{"formula": "Ti3In", "sg": "I4/mmm, no. 139", "xc": "GGA-PBEsol", "ab-plane electron-phonon resistivity at 300 K [μΩ-cm]": 29.81, "phonon-induced electrical resistivity in the c direction at 300 K [μΩ-cm]": 105.2, "λ_e-ph": 0.328, "electron mean free path at 300 K [nm]": 4.029}
{"formula": "Cu2In2SnSb", "sg": "P-4m2, no. 115", "xc": "r²SCAN", "ab-plane electron-phonon resistivity at 300 K [μΩ-cm]": 11.42, "phonon-induced electrical resistivity in the c direction at 300 K [μΩ-cm]": 11.06, "λ_e-ph": 0.405, "electron mean free path at 300 K [nm]": 11.61}
{"formula": "CaPdRhP2", "sg": "I-4m2", "xc": "r²SCAN", "ab-plane electron-phonon resistivity at 300 K [μΩ-cm]": 54.70, "phonon-induced electrical resistivity in the c direction at 300 K [μΩ-cm]": 15.30, "λ_e-ph": 0.413, "electron mean free path at 300 K [nm]": 7.864}
{"formula": "Sc3S2", "sg": "R-3m, no. 166", "case": "-1.2% uniaxial strain along [0001]", "xc": "GGA-PBEsol", "ab-plane electron-phonon resistivity at 300 K [μΩ-cm]": 111.8, "phonon-induced electrical resistivity in the c direction at 300 K [μΩ-cm]": 69.26, "λ_e-ph": 0.402, "electron mean free path at 300 K [nm]": 2.503}